DFT results

GGA-PBEsol run on triclinic Au₈Ga₂Sb in P1̄, #2, neutral gallium-on-gold antisite defect (8-fold site), supercell of 33 atoms finished: mean density of states in a window of roughly ±0.4 eV centred on EF = 0.297 states/eV per atom
OFR2 run on tetragonal HfZr₃CN₃ in P4mm, #99, zirconium-site tungsten (next to 6 N), 1 of 12 replaced finished: mean density of states in a window of roughly ±0.4 eV centred on EF = 0.302 states/eV per atom
GGA-PBEsol run on tetragonal ScPd₅In₂ in I4/mmm, #139 finished: mean density of states in a window of roughly ±0.4 eV centred on EF = 0.320 states/eV per atom
HSE run on CaLaNi4Ge2 in P-6m2 finished: mean density of states in a window of roughly ±0.4 eV centred on EF = 0.474 states/eV per atom
GGA-PBEsol run on monoclinic Y₅AgSe₂S₂ in C2/m, #12 finished: mean density of states in a window of roughly ±0.4 eV centred on EF = 0.495 states/eV per atom, energy of mixing ΔE_mix (reference states: Y₅AgSe₄ and Y₅AgS₄, both in space group C2/m) = 2.289 meV/atom
LDA run on orthorhombic MgCo₂AsP in Fmm2, #42 finished: mean density of states in a window of roughly ±0.4 eV centred on EF = 0.608 states/eV per atom
r2SCAN+SOC run on Si8CGe7 in Pm, Ga substituting for Si (site 4 of 8), 12.5% Ga finished: mean density of states in a window of roughly ±0.4 eV centred on EF = 0.143 states/eV per atom
r2SCAN+D3(BJ)-ATM run on Hf3ZrS7Te in P3m1, Bi substituting for Zr, 1 in 4 finished: mean density of states in a window of roughly ±0.4 eV centred on EF = 0.128 states/eV per atom
r²SCAN run on Ru2BiPb3 in C2/m finished: mean density of states in a window of roughly ±0.4 eV centred on EF = 0.563 states/eV per atom, Hill shear modulus = 34.69 GPa, Young's modulus (Voigt–Reuss–Hill average) = 82.71 GPa, Poisson's ratio (Hill) = 0.192, polycrystalline P-wave velocity = 2.852 km s⁻¹, vt (polycrystal) = 1.761 km s⁻¹
GGA-PBEsol run on tetragonal MoPd₉Ag₂ in P4/mmm, #123, palladium-site gold (site 1 of 4), 1 of 18 replaced finished: mean density of states in a window of roughly ±0.4 eV centred on EF = 0.996 states/eV per atom
GGA-PBEsol run on tetragonal ZrPt₅Zn₄ in P4/mmm, #123, neutral platinum self-interstitial, supercell of 40 atoms finished: mean density of states in a window of roughly ±0.4 eV centred on EF = 0.353 states/eV per atom
HSE run on tetragonal rutile VO₂, oxygen-site selenium, 25% Se substitution finished: mean density of states in a window of roughly ±0.4 eV centred on EF = 0.076 states/eV per atom, spin polarization around the Fermi energy = 84.59 %, total magnetic moment per cell = 2 Bohr magnetons, maximum local spin moment = 0.920 Bohr magnetons
r²SCAN run on Sr2MgPd4Si3 in P-4m2, Ge substituting for Si (4-fold site), 1 in 12 finished: mean density of states in a window of roughly ±0.4 eV centred on EF = 0.490 states/eV per atom
HSE run on Ca2Pd4Ga3Sb in P-4m2 finished: mean density of states in a window of roughly ±0.4 eV centred on EF = 0.361 states/eV per atom
r²SCAN run on rhombohedral Mn₁₂Ge₅ in R32, #155, neutral germanium-site vacancy (11-fold site), supercell of 34 atoms finished: mean density of states in a window of roughly ±0.4 eV centred on EF = 0.652 states/eV per atom, spin polarization around the Fermi energy = -46.85 %, total magnetic moment per cell = 85.56 Bohr magnetons, maximum local spin moment = 3.908 Bohr magnetons
MS-B86bl run on orthorhombic RuCoNi₂Al₄ in Pmm2, #25 (remark: doubtful: the average over energy may be far from the value at the Fermi level itself, and can even change the other way) finished: mean density of states in a window of roughly ±0.4 eV centred on EF = 0.441 states/eV per atom
TM run on tetragonal Ti₂NbAl₉ in I4/mmm, #139 finished: mean density of states in a window of roughly ±0.4 eV centred on EF = 0.356 states/eV per atom
GGA-PBEsol run on Cu3Si2 in R-3m, neutral Si-on-Cu antisite (next to 6 Cu and 6 Si), 35-atom cell finished: mean density of states in a window of roughly ±0.4 eV centred on EF = 0.277 states/eV per atom
r²SCAN run on hexagonal URhGa in P6̄2m, #189 finished: mean density of states in a window of roughly ±0.4 eV centred on EF = 1.049 states/eV per atom, spin polarization around the Fermi energy = 44.48 %, maximum local spin moment = 1.921 Bohr magnetons
AM05 run on tetragonal Mg₄RhNi in I422, #97, neutral interstitial oxygen atom, supercell of 24 atoms finished: mean density of states in a window of roughly ±0.4 eV centred on EF = 0.435 states/eV per atom
v2-sregTM run on cubic TaNi₃ in Pm3̄n, #223, tantalum-site niobium, 1 of 8 replaced finished: mean density of states in a window of roughly ±0.4 eV centred on EF = 0.869 states/eV per atom
AM05 run on hexagonal Ti₂CSi in P6₃/mmc, #194, silicon-site gallium, 25% Ga substitution finished: mean density of states in a window of roughly ±0.4 eV centred on EF = 0.367 states/eV per atom
SCAN+rVV10 run on cubic V₆PtNi in Pm3̄, #200, nickel-site cobalt, 1 of 4 replaced finished: mean density of states in a window of roughly ±0.4 eV centred on EF = 1.135 states/eV per atom
rev-vdW-DF2 run on 1T-VSe₂ in P3̄m1, #164 finished: mean density of states in a window of roughly ±0.4 eV centred on EF = 0.662 states/eV per atom, spin polarization around the Fermi energy = 3.30 %, maximum local spin moment = 0.454 Bohr magnetons
r²SCAN run on orthorhombic TaTiFe in Imma, #74 finished: mean density of states in a window of roughly ±0.4 eV centred on EF = 0.730 states/eV per atom, spin polarization around the Fermi energy = 33.82 %, Hill shear modulus = 79.63 GPa, Young's modulus (Voigt–Reuss–Hill average) = 206.2 GPa, maximum local spin moment = 1.917 Bohr magnetons, Poisson's ratio (Hill) = 0.295
rMS-RPBEl run on trigonal Au₃Ag₂In₄ in P3m1, #156 finished: mean density of states in a window of roughly ±0.4 eV centred on EF = 0.352 states/eV per atom
rev-vdW-DF2 run on PtSTe in P21/m, neutral Pt vacancy, 24-atom cell finished: mean density of states in a window of roughly ±0.4 eV centred on EF = 0.353 states/eV per atom
GGA-PBEsol run on tetragonal Pd₉In₂Sb in P4/mmm, #123, neutral indium-on-palladium antisite defect (site 4 of 4), supercell of 24 atoms finished: mean density of states in a window of roughly ±0.4 eV centred on EF = 0.350 states/eV per atom
r²SCAN run on monoclinic CoPtNi₃Al₃ in Pm, #6, neutral nickel-site vacancy (site 1 of 3), supercell of 24 atoms finished: mean density of states in a window of roughly ±0.4 eV centred on EF = 0.577 states/eV per atom
HISS run on hexagonal HfPdZn₄ in P6/mmm, #191, zinc-site cadmium, 1 of 24 replaced finished: mean density of states in a window of roughly ±0.4 eV centred on EF = 0.243 states/eV per atom
HISS run on NiAl12 in Im-3, neutral Al-on-Ni antisite, 52-atom cell finished: mean density of states in a window of roughly ±0.4 eV centred on EF = 0.304 states/eV per atom
r2SCAN+SOC run on trigonal TaNb₃W₂C₃ in P3m1, #156, neutral tungsten-on-niobium antisite defect (site 3 of 3), supercell of 36 atoms finished: mean density of states in a window of roughly ±0.4 eV centred on EF = 0.364 states/eV per atom